Simulation summary

Within HSE06, the (112̄0) surface plane of Nb3 Sn2 V4 (P3̄m1, trigonal) (film thickness 6.7 Å) is found to have a WF of 4.33 eV.

Sm on the La site (Sm_La) in Ag4 La1 Zn1 (F4̄3m, cubic) (1 of 4 replaced) was studied in PBEsol, where its lattice parameter a equals 7.783 Å, its average distance from the impurity site to the 16 nearest atoms equals 3.245 Å and its ΔV_atom/V_atom equals -0.327 %.